Computed values

## Y3InO6 [R-3], at 600 K
r²SCAN results
frequency at 50% cumulative lattice thermal conductivity for 100 nm grains: 77 cm⁻¹
frequency at 90% cumulative lattice thermal conductivity for 100 nm grains: 200 cm⁻¹

## TiHf2Ba3O9 [P-3m1, no. 164], at a temperature of 300 K
r²SCAN results
frequency at 50% cumulative lattice thermal conductivity for 100 nm grains: 109 cm⁻¹
frequency at 90% cumulative lattice thermal conductivity for 100 nm grains: 282 cm⁻¹

## Bi2NiO6 [P42/mnm], at 300 K
r2SCAN+U results
frequency at 50% cumulative lattice thermal conductivity for 100 nm grains: 77 cm⁻¹
frequency at 90% cumulative lattice thermal conductivity for 100 nm grains: 197 cm⁻¹

## monoclinic CoBa2Si2O7, at a temperature of 600 K
r2SCAN+U results
frequency at 50% cumulative lattice thermal conductivity for 100 nm grains: 54 cm⁻¹
frequency at 90% cumulative lattice thermal conductivity for 100 nm grains: 304 cm⁻¹

## Ba3P4O13 [P-1], at 300 K
r²SCAN results
frequency at 50% cumulative lattice thermal conductivity for 100 nm grains: 50 cm⁻¹
frequency at 90% cumulative lattice thermal conductivity for 100 nm grains: 490 cm⁻¹

## AlIn2FeO6 [R3, no. 146], at a temperature of 300 K
r2SCAN+U results
frequency at 50% cumulative lattice thermal conductivity for 100 nm grains: 88 cm⁻¹
frequency at 90% cumulative lattice thermal conductivity for 100 nm grains: 170 cm⁻¹

## BaB4Se7 [Pmn21, no. 31], at a temperature of 300 K
r²SCAN results
frequency at 50% cumulative lattice thermal conductivity for 100 nm grains: 79 cm⁻¹
frequency at 90% cumulative lattice thermal conductivity for 100 nm grains: 192 cm⁻¹

## ordered Cd0.75Zn0.25Se [P-43m, no. 215], at a temperature of 300 K
r2SCAN+rVV10 results
frequency at 50% cumulative lattice thermal conductivity for 100 nm grains: 37 cm⁻¹
frequency at 90% cumulative lattice thermal conductivity for 100 nm grains: 91 cm⁻¹